DFT results

PET-OMat-S (machine-learned potential) run on Sr2MgPb3 (space group Cm) finished: energy of formation = -0.4 eV per atom
PBEsol+D3 run on Cs3Ag2I (space group P4/mmm), +1.5% strain applied along the [100] axis finished: computed smallest direct gap = 1.153 eV
HSE06 run on Sc3Sb2Bi (space group P63/mmc) (remark: doubtful: it includes the strain energy of another functional's geometry) finished: energy of formation = -1.0 eV per atom
r2SCAN run on Ag3P11 (space group Cm) finished: lattice constant a = 13.03 Å, lattice constant b = 7.574 Å, lattice constant c = 6.625 Å, density = 3.857 g/cm³, mean distance to the nearest neighbour = 2.252 Å, β of the conventional cell = 118.9 ° [measured: density 3.88 g/cm³ (monoclinic, X-ray density, X-ray diffraction)]
PBEsol run on CdZn7S7Se (space group P3m1) finished: hole mass (harmonic mean over directions) = 0.428 m_e, median energy of the optical transitions = 5.900 eV
PBEsol run on In4Ga2P3As3 (space group P-4m2) finished: elastic constant C33 = 96.17 GPa, elastic constant C44 = 42.85 GPa, Poisson's ratio (Hill average) = 0.280, Vickers hardness (empirical estimate) = 5.047 GPa, longitudinal speed of sound in a polycrystal = 4.631 km/s, transverse speed of sound in a polycrystal = 2.561 km/s
r2SCAN+D3(BJ) run on Sn3Pt2S10 (space group P-3m1) finished: computed band gap = 0.6 eV
MACE-MPA-0 (machine-learned potential) run on NiAuAgIn (space group F-43m) finished: volume = 17 Å³ per atom